First-principles data

methylated a-SiO2 (SiOCH model) with 2.8 Si-CH3 and 1.4 OH per nm², NH3 adsorbed on a full inhibitor layer of (dimethylamino)trimethylsilane (bound by SiMe3(NMe2) + H* → SiC3H9* + C2H7N; 0.7 per nm²), supercell area of 1.45 nm² by r²SCAN+rVV10 (remark: one patch of a glass that a learned potential made; the slab may have a lower form) => dipole moment change per cell upon adsorption (positive end outward = positive) -0.08 e Å, adsorption-energy ZPE correction 0.05 eV, entropy change upon adsorption within the harmonic approximation, T = 250 °C, p = 1 bar -106 J/(mol K)
amorphous InGaZnO4 with a low mass density of 4.75 g cm⁻³, Zn atom (neighbours O at 1.83, 1.88 and 1.88 Å; nearest metal Zn at 2.95 Å; 2.43 Å from the defect) at an O vacancy (charge +2; the missing O was bonded to 2 In and 1 Zn; nearest metals Zn at 2.4 Å, Zn at 2.8 Å, In at 2.9 Å, Ga at 3.9 Å and Zn at 4.0 Å) by DFT-r2SCAN (remark: such values missed their lab check; a learned potential made the glass; includes a lasting rearrangement of the glass) => nuclear quadrupole coupling constant C_Q of ⁶⁷Zn 54.5 MHz, quadrupole asymmetry parameter η 0.33